Simulation summary

Compound, Symmetry, Functional, Remark, Energy of mixing from K2NiAs2 and K2PdAs2 in the Cmcm structure [meV/atom]
K4NiPdAs4, C2/m, HSE, doubtful: it includes the strain energy of another functional's geometry, -1.701